An O atom (bonded to 1 In and 2 Ga; 2.56 Å from the defect) at interstitial H (charge +1; as a hydroxyl; nearest metals Ga at 2.4 Å, Ga at 2.6 Å, In at 2.7 Å, In at 2.8 Å and In at 2.8 Å) in amorphous form of InGaZnO4 was studied in HSE06 on r²SCAN geometries (remark: such values missed their lab check; a learned potential made the glass), where its ¹⁷O NMR quadrupolar coupling parameter C_Q equals 6.08 MHz.